Computed values

[r2SCAN meta-GGA] NbSSe, sheet, +4.5% uniaxial strain in its plane, at right angles to a shortest lattice vector: density of states within about 0.2 eV of the Fermi level = 0.911 states/eV per atom
[PBE+D3(BJ)] TaSnSe4 (P2/m, No. 10): density of states within about 0.2 eV of the Fermi level = 0.422 states/eV per atom
[DFT (PBEsol)] Mn2PtPd5 (P4/mmm, No. 123): density of states within about 0.2 eV of the Fermi level = 1.067 states/eV per atom, spin polarisation near the Fermi level = 8.58 %, largest spin moment on one atom = 3.811 μB
[DFT-LDA] ZrVC2 (R-3m), -3.6% uniaxial strain along [11-20]: density of states within about 0.2 eV of the Fermi level = 0.409 states/eV per atom, mean Fermi velocity = 4.239 10⁵ m/s, energy relative to the unstrained cell = 20.33 meV/atom, uniaxial stress, positive in tension = -17.40 GPa
[vdW-DF-cx] 1T-platinum diselenide, -3% (0001) biaxial strain: density of states within about 0.2 eV of the Fermi level = 0.232 states/eV per atom, mean Fermi velocity = 4.111 10⁵ m/s, energy relative to the unstrained cell = 21.14 meV/atom, mean in-plane stress, positive in tension = -5.531 GPa
[DFT (PBEsol)] Ti3Hf (P63/mmc, No. 194): density of states within about 0.2 eV of the Fermi level = 1.071 states/eV per atom
[DFT (PBE)] Ti2Pt2S4Te3Se, free-standing 2D crystal, lattice parameters set to Sn2Pt2S4Te3Se values (remark: doubtful): density of states within about 0.2 eV of the Fermi level = 0.271 states/eV per atom
[DFT (PBEsol)] ReSTe, free-standing 2D crystal, lattice parameters set to WSTe values: density of states within about 0.2 eV of the Fermi level = 0.997 states/eV per atom
[WC] Al2PSb (P4/mmm, No. 123): density of states within about 0.2 eV of the Fermi level = 0.477 states/eV per atom
[DFT-LDA] AuSb2 (gold diantimonide) (Fm-3m, No. 225): density of states within about 0.2 eV of the Fermi level = 0.323 states/eV per atom, mean Fermi velocity = 11.34 10⁵ m/s, elastic constant C11 = 109.0 GPa, elastic constant C12 = 82.76 GPa, elastic constant C44 = -7.99 GPa
[DFT (PBEsol)] Ti3MoN2 (Imm2), -1.5% uniaxial strain along [010]: density of states within about 0.2 eV of the Fermi level = 0.671 states/eV per atom, energy relative to the unstrained cell = 2.833 meV/atom, uniaxial stress, positive in tension = -4.917 GPa
[DFT (PBE)] Hf2Pb3C3Sn2 (R3m, No. 160), at 6 GPa: density of states within about 0.2 eV of the Fermi level = 0.514 states/eV per atom
[optB88-vdW] B2NAs (P-6m2, No. 187), lattice parameters set to B2NP values: density of states within about 0.2 eV of the Fermi level = 0.010 states/eV per atom
[DFT (PBEsol)] Pd3Au2CoSn2 (Pmm2, No. 25) (remark: not the ground state): density of states within about 0.2 eV of the Fermi level = 0.689 states/eV per atom, spin polarisation near the Fermi level = -37.50 %, largest spin moment on one atom = 1.432 μB
[revPBE] VS2 (vanadium disulfide), free-standing 2D crystal, uniaxial strain ε_yy = +3%, y in-plane and ⊥ shortest lattice vector: density of states within about 0.2 eV of the Fermi level = 0.867 states/eV per atom, uniaxial stress, positive in tension = 2.330 N/m
[DFT (PBE)] Mn2NiAu (P4/mmm, No. 123): density of states within about 0.2 eV of the Fermi level = 0.680 states/eV per atom, mean Fermi velocity = 4.317 10⁵ m/s, spin polarisation near the Fermi level = -49.40 %, largest spin moment on one atom = 3.664 μB
[DFT-LDA] CoNiAl2 (P4/mmm, No. 123): density of states within about 0.2 eV of the Fermi level = 0.676 states/eV per atom, mean Fermi velocity = 3.336 10⁵ m/s, largest spin moment on one atom = 0.000 μB
[r2SCAN meta-GGA] ZrAlB4 (Pmmm, No. 47), -1% (001) biaxial strain: density of states within about 0.2 eV of the Fermi level = 0.139 states/eV per atom
[rev-vdW-DF2] GeScSbTe4 (R3m), +0.8% biaxial strain in the (0001) plane (remark: doubtful): density of states within about 0.2 eV of the Fermi level = 0.065 states/eV per atom
[vdW-DF-C09] MnP-type FeP (Pnma) (remark: doubtful): density of states within about 0.2 eV of the Fermi level = 0.267 states/eV per atom
[WC] MoSiC2 (P-4m2, No. 115), +3% (001) biaxial strain: density of states within about 0.2 eV of the Fermi level = 0.661 states/eV per atom, mean Fermi velocity = 3.924 10⁵ m/s
[DFT (PBE)] Pb2ZnSeTe2 (I4mm) (remark: doubtful): density of states within about 0.2 eV of the Fermi level = 0.093 states/eV per atom
[DFT-LDA] ScB3N4 (Pmm2, No. 25): density of states within about 0.2 eV of the Fermi level = 0.180 states/eV per atom
[DFT-LDA] ZrTa3Ge4 (Pmm2, No. 25): density of states within about 0.2 eV of the Fermi level = 0.456 states/eV per atom
[DFT (PBE)] HfTa3C2N2 (P3m1), -0.8% uniaxial strain along [0001]: density of states within about 0.2 eV of the Fermi level = 0.418 states/eV per atom, energy relative to the unstrained cell = 0.981 meV/atom, uniaxial stress, positive in tension = -3.845 GPa
[DFT (PBEsol)] PdRu3 (Pm-3m): density of states within about 0.2 eV of the Fermi level = 1.159 states/eV per atom, mean Fermi velocity = 5.194 10⁵ m/s, shear modulus (Hill average) = 178.1 GPa, Young's modulus (Hill average) = 448.5 GPa, elastic constant C11 = 492.1 GPa, elastic constant C12 = 219.6 GPa
[revPBE] TiNbSi4 (F222), +1.5% biaxial strain in the (100) plane: density of states within about 0.2 eV of the Fermi level = 0.279 states/eV per atom
[DFT (PBE)] V3Co2NiSi3 (P3m1, No. 156): density of states within about 0.2 eV of the Fermi level = 0.523 states/eV per atom, spin polarisation near the Fermi level = 20.77 %, largest spin moment on one atom = 0.339 μB
[rev-vdW-DF2] Li2AuSn (F-43m, No. 216), -1.2% (111) biaxial strain: density of states within about 0.2 eV of the Fermi level = 0.253 states/eV per atom, mean Fermi velocity = 10.55 10⁵ m/s, energy relative to the unstrained cell = 2.203 meV/atom, mean in-plane stress, positive in tension = -1.631 GPa
[WC] Z-phase NbCrN: density of states within about 0.2 eV of the Fermi level = 0.386 states/eV per atom
[DFT (PBEsol)] Li2AuP (P63/mmc, No. 194), +1.2% (0001) biaxial strain: density of states within about 0.2 eV of the Fermi level = 0.076 states/eV per atom, energy relative to the unstrained cell = 3.137 meV/atom, mean in-plane stress, positive in tension = 2.687 GPa
[DFT (PBEsol)] ScZrRu3Ni3 (P-4m2), +0.8% uniaxial strain along [110]: density of states within about 0.2 eV of the Fermi level = 1.006 states/eV per atom, energy relative to the unstrained cell = 0.508 meV/atom, uniaxial stress, positive in tension = 1.698 GPa